formula; symmetry; method; computed E_gap [eV]
CrZrVO6; P42nm, No. 102; HSE; 2.05